hydroxylated (101) face of α-cristobalite SiO₂ with 4.9 OH nm⁻² present as single silanols, band of the O-H stretch of weakly hydrogen-bonded OH bonded to Si (the lower in wavenumber of 2 such; 2 modes per cell) at the reacting site before the step O-H* + SiMe3(NC4H8) → O-SiMe2(NC4H8)* + CH4, 1.6 nm² cell by r²SCAN+rVV10 (remark: such values missed their lab check in r2SCAN+rVV10; rough for a hydrogen-bonded group) → ν_anh (Morse estimate) 3499 cm-1